* SiO2 on (1-100) GaN, N atom (bonded to 3 Ga at 1.85 Å; 0.0 Å from the defect's centre; 0.8 Å into the GaN from the interface) at an N dangling bond (backed by three Ga) (charge -1; 0.8 Å into the GaN from the interface) in a stack: HSE06 hybrid DFT (remark: one small model of the interface) ground-state intrinsic atomic orbital (IAO) charge on the nitrogen atom -0.92 e
* Al2O3 on (0001) GaN, N atom (bonded to 3 Ga at 1.84 to 1.85 Å; 2.1 Å from the defect's centre; 6.2 Å into the GaN from the interface at the N face (000-1) of GaN) at a Ga vacancy (charge -3; 6.1 Å into the GaN from the interface at the Ga face (0001) of GaN) in a stack: HSE06 hybrid DFT (remark: one small model of the interface; the glass has partly ordered) ground-state intrinsic atomic orbital (IAO) charge on the nitrogen atom -0.92 e
* Si2N2O/Si(001), N atom (bonded to 2 Si at 1.66 to 1.69 Å with an angle of 138°; 3.5 Å from the defect's centre; 0.3 Å into the Si from the interface) at an N vacancy (charge -1; 3.2 Å into the amorphous Si2N2O from the interface) in a stack: HSE06 hybrid DFT (remark: one small model of the interface) ground-state intrinsic atomic orbital (IAO) charge on the nitrogen atom -1.12 e
* Si4O5N2/Si(001), N atom (bonded to 1 F at 1.43 Å and 2 Si at 1.75 Å; bonded to the added F; 4.5 Å into the amorphous Si4O5N2 from the interface) at an N dangling bond (backed by two Si) with added F (charge 0; 5.0 Å into the amorphous Si4O5N2 from the interface) in a stack: HSE06 hybrid DFT (remark: one small model of the interface) ground-state intrinsic atomic orbital (IAO) charge on the nitrogen atom -0.58 e
* Si3N4/Al0.25Ga0.75N (polar faces), N atom (bonded to 1 H at 1.01 Å, 1 Al at 1.90 Å and 2 Ga at 1.95 Å; bonded to the added H; 1.5 Å into the Al0.25Ga0.75N from the interface at the metal face (0001) of Al0.25Ga0.75N) at interstitial H (charge +1; 1.4 Å into the Al0.25Ga0.75N from the interface at the metal face (0001) of Al0.25Ga0.75N) in a stack: HSE06 hybrid DFT (remark: one small model of the interface) ground-state intrinsic atomic orbital (IAO) charge on the nitrogen atom -0.86 e